Calculated properties

Within harmonic transition-state theory on rev-vdW-DF2, the reaction Al(EtCp)Cl2* → Al(EtCp)Cl* + Cl* on Al-terminated RuAl(100) (remark: this method missed its lab check on barriers; the saddle has no imaginary mode on a rigid slab) is found to have a log10(kf/s⁻¹) at 200 °C of 9.0, a log10(kf/s⁻¹) at 300 °C of 9.8, a log10(kf/s⁻¹) at 400 °C of 10.4, a log₁₀(k_−1/s⁻¹), reverse step, per site with θ = 1 for each reacting adsorbate, T = 300 °C of 12.1 and a log10 γ at 300 °C, γ = reaction probability per gas-surface collision of 0.0.

Within harmonic transition-state theory on optB88-vdW//rev-vdW-DF2, the decomposition of C₂H₄* to CH₂CH* + H* over Al/Ni-terminated NiAl(110) in the presence of coadsorbed Al(CH₃) (6.4 nm⁻²) (0.94 nm² surface supercell) (remark: the same calculation in rev-vdW-DF2 missed its lab check on clean surfaces' barriers; the layer rearranges into a higher form than its reference, and a lower one may exist; only an estimate, as no saddle converged) is found to have a log10(kf/s⁻¹) at 200 °C of -4.6, a log10(kf/s⁻¹) at 300 °C of -1.9, a log10(kf/s⁻¹) at 400 °C of -0.1, a log₁₀(k_−1/s⁻¹), reverse step, per site with θ = 1 for each reacting adsorbate, T = 300 °C of 7.6 and a log10 of the unblocked reaction probability per gas-surface encounter at 300 °C (no blocking by the layer) of -14.3.

the elementary step SiClN(C(CH₃)(NCH₃))(CH₃)* → SiCl* + Me-amd* on CoSi(100) with mixed Co/Si termination (Me-amd: N,N'-dimethylacetamidinate) was studied in harmonic transition-state theory on rev-vdW-DF2 (remark: this method missed its lab check on barriers), where its log10(kf/s⁻¹) at 200 °C equals 12.5, its log10(kf/s⁻¹) at 300 °C equals 12.5, its log10(kf/s⁻¹) at 400 °C equals 12.6 and its log₁₀(k_−1/s⁻¹), reverse step, per site with θ = 1 for each reacting adsorbate, T = 300 °C equals 8.9.

the reaction Rh(cod)(Cp)* + H* → Rh(cod)* + CpH* on Rh(111) precovered with 5.1 H per nm² (1.57 nm² cell, cod: 1,5-cyclooctadiene) was studied in harmonic transition-state theory on rev-vdW-DF2 (remark: this method missed its lab check on clean surfaces' barriers; the path may rise further; a lower path may have been missed; only an estimate, as no saddle converged; may be too fast, as any rise to the separated fragments isn't counted), where its log10 k_fwd (s⁻¹ per site, unit coverages) at 200 °C equals 4.8, its log10 k_fwd (s⁻¹ per site, unit coverages) at 300 °C equals 6.2 and its log10 k_fwd (s⁻¹ per site, unit coverages) at 400 °C equals 7.3.

SiHF(ads) → SiF(ads) + H(ads) on Si-terminated TaSi₂(101̄2) was studied in harmonic transition-state theory on r2SCAN+rVV10//rev-vdW-DF2 (remark: the same calculation in rev-vdW-DF2 missed its lab check on barriers; the surface itself rearranges), where its log10(kf/s⁻¹) at 200 °C equals 12.6, its log10(kf/s⁻¹) at 300 °C equals 12.7 and its log10(kf/s⁻¹) at 400 °C equals 12.8.

Within harmonic transition-state theory on r2SCAN+rVV10//rev-vdW-DF2, the reaction TiI4* + SiI3* → TiI3* + SiI4* on Si-terminated C49-TiSi2(021) (axes a < c < b) (remark: the same calculation in rev-vdW-DF2 missed its lab check on barriers; the surface itself rearranges; an adsorbate has partly split; close to its periodic image, so may depend on the cell's size; further bonds break past the saddle) is found to have a log10 k_fwd (s⁻¹ per site, unit coverages) at 200 °C of 1.4, a log10 k_fwd (s⁻¹ per site, unit coverages) at 300 °C of 3.6 and a log10 k_fwd (s⁻¹ per site, unit coverages) at 400 °C of 5.1.

the reaction Ir(cod)(Cp)* → Ir(cyclo[CCHCHCHCH])(cod)* + H* on Ir(111) (cod: 1,5-cyclooctadiene) was studied in harmonic transition-state theory on RPBE//rev-vdW-DF2 (remark: the barrier may be too low, as DFT didn't follow the whole path; the reactant is unbound in this method, so this means little), where its log10(kf/s⁻¹) at 200 °C equals 12.5, its log10(kf/s⁻¹) at 300 °C equals 12.5 and its log10(kf/s⁻¹) at 400 °C equals 12.6.

Within harmonic transition-state theory on r2SCAN+rVV10//rev-vdW-DF2, the decomposition of adsorbed CH₃NCH₂ to adsorbed CH₃NCH and adsorbed H on the nitrogen-terminated (101̄1) face of ε-TaN (remark: the same calculation in rev-vdW-DF2 missed its lab check on barriers) is found to have a log10(kf/s⁻¹) at 200 °C of 8.3, a log10(kf/s⁻¹) at 300 °C of 9.1, a log10(kf/s⁻¹) at 400 °C of 9.7, a log₁₀(k_−1/s⁻¹), reverse step, per site with θ = 1 for each reacting adsorbate, T = 300 °C of 1.6 and a log10 γ at 300 °C, γ = reaction probability per gas-surface collision of 0.0.

Within harmonic transition-state theory on rev-vdW-DF2, CH₃OH* → CH₃* + OH* on Mo(111) (remark: this method missed its lab check on barriers) is found to have a log10(kf/s⁻¹) at 200 °C of 3.0, a log10(kf/s⁻¹) at 300 °C of 4.6, a log10(kf/s⁻¹) at 400 °C of 5.8, a log₁₀(k_−1/s⁻¹), reverse step, per site with θ = 1 for each reacting adsorbate, T = 300 °C of -9.2 and a log10 γ at 300 °C, γ = reaction probability per gas-surface collision of -3.7.

Within harmonic transition-state theory on r2SCAN+rVV10//rev-vdW-DF2, the decomposition of chemisorbed or physisorbed SiCl₄ to surface-bound SiCl₃ and Cl on Ni/Si-terminated NiSi(111) (remark: the same calculation in rev-vdW-DF2 missed its lab check on barriers) is found to have a log10(kf/s⁻¹) at 200 °C of 6.0, a log10(kf/s⁻¹) at 300 °C of 7.1, a log10(kf/s⁻¹) at 400 °C of 7.9, a log₁₀(k_−1/s⁻¹), reverse step, per site with θ = 1 for each reacting adsorbate, T = 300 °C of -7.5 and a log10 γ at 300 °C, γ = reaction probability per gas-surface collision of -5.2.

the reaction C2H6* → C2H5* + H* on Al-terminated Al3Ta(110) was studied in harmonic transition-state theory on optB88-vdW//rev-vdW-DF2 (remark: the same calculation in rev-vdW-DF2 missed its lab check on barriers), where its log10(kf/s⁻¹) at 200 °C equals -4.5, its log10(kf/s⁻¹) at 300 °C equals -1.7, its log10(kf/s⁻¹) at 400 °C equals 0.2, its log₁₀(k_−1/s⁻¹), reverse step, per site with θ = 1 for each reacting adsorbate, T = 300 °C equals 3.1 and its log10 γ at 300 °C, γ = reaction probability per gas-surface collision equals -13.5.

the reaction BH3* + Cl* → BH2* + HCl* on Cu(111) was studied in harmonic transition-state theory on RPBE//rev-vdW-DF2, where its log10 k_fwd (s⁻¹ per site, unit coverages) at 200 °C equals -0.8, its log10 k_fwd (s⁻¹ per site, unit coverages) at 300 °C equals 1.7, its log10 k_fwd (s⁻¹ per site, unit coverages) at 400 °C equals 3.5 and its log₁₀(k_−1/s⁻¹), reverse step, per site with θ = 1 for each reacting adsorbate, T = 300 °C equals 9.2.

the reaction Co(acac)3* → Co(acac)2* + acac* on Al/Co-terminated CoAl(110) (acac: acetylacetonate) was studied in harmonic transition-state theory on RPBE//rev-vdW-DF2 (remark: DFT didn't follow the whole path; the reactant is unbound in this method, so this means little), where its log10(kf/s⁻¹) at 200 °C equals 13.0, its log10(kf/s⁻¹) at 300 °C equals 13.1 and its log10(kf/s⁻¹) at 400 °C equals 13.1.

decomposition of surface-bound Mo(PF₃) to Mo* and PF₃* on Si-terminated tetragonal MoSi₂ (112) was studied in harmonic transition-state theory on RPBE//rev-vdW-DF2, where its log10(kf/s⁻¹) at 200 °C equals -2.8, its log10(kf/s⁻¹) at 300 °C equals 0.0, its log10(kf/s⁻¹) at 400 °C equals 1.9 and its log₁₀(k_−1/s⁻¹), reverse step, per site with θ = 1 for each reacting adsorbate, T = 300 °C equals 13.1.

Within harmonic transition-state theory on r2SCAN+rVV10//rev-vdW-DF2, the reaction Ir(acac)3* → Ir(CH3C(O)CHC(CH2)O)(acac)2* + H* on Al/Ir-terminated IrAl(110) (acac: acetylacetonate) (remark: the same calculation in rev-vdW-DF2 missed its lab check on barriers) is found to have a log10(kf/s⁻¹) at 200 °C of 10.3, a log10(kf/s⁻¹) at 300 °C of 10.8, a log10(kf/s⁻¹) at 400 °C of 11.2, a log₁₀(k_−1/s⁻¹), reverse step, per site with θ = 1 for each reacting adsorbate, T = 300 °C of -7.1 and a log10 γ at 300 °C, γ = reaction probability per gas-surface collision of 0.0.

the reaction SiH3N(CH3)2* → SiH2N(CH3)2* + H* on Si-terminated CoSi2(111) precovered with 16.1 Si per nm² (1.12 nm² cell) was studied in harmonic transition-state theory on rev-vdW-DF2 (remark: this method missed its lab check on clean surfaces' barriers; may be too fast, as any rise to the separated fragments isn't counted), where its log10(kf/s⁻¹) at 200 °C equals 8.6, its log10(kf/s⁻¹) at 300 °C equals 9.3, its log10(kf/s⁻¹) at 400 °C equals 9.7 and its log10 γ at 300 °C, γ = reaction probability per gas-surface collision equals -3.0.